Calculated properties

With DFT-HSE06, we obtain for niobium incorporated on the zirconium sublattice neighboring yttrium incorporated on the zirconium sublattice in baddeleyite (O2Zr) (charge +1, spin 1/2, about C1 symmetry, nucleus: Zr with 7 O at 2.03 to 2.34 Å, 2.17 Å from the atom with the most spin) (remark: the isotropic part is numerically unsure by about 3 MHz; the isotropic part lacks core polarization) a smallest-magnitude principal value of the ⁹¹Zr hyperfine tensor of 9.65 MHz, an intermediate-magnitude principal value of the ⁹¹Zr hyperfine tensor of 10.5 MHz and a largest-magnitude principal value of the ⁹¹Zr hyperfine tensor of 11.9 MHz.